Computed values

Compound & Symmetry & Functional & Minimum nearest-neighbour distance for Ga [Å] \\
\hline
GaAlN2 (gallium aluminum nitride) & Cm & r2SCAN & 1.931 \\
In3GaN4 (indium gallium nitride) & Pm & PBE & 1.972 \\